Calculated properties

monoclinic Sr2Ba2Mg2P2BiSb (space group Cm) was studied in PBEsol, where its average Ba-site bond length (first coordination sphere) equals 3.113 Å.
Within r²SCAN, Ba4WSnO8 (space group P4/mmm) (remark: doubtful: two programs disagree under PBEsol) is found to have an average Ba-site bond length (first coordination sphere) of 2.666 Å.
Ba2GeO4 (space group P21/c) was studied in r²SCAN, where its average Ba-site bond length (first coordination sphere) equals 2.817 Å.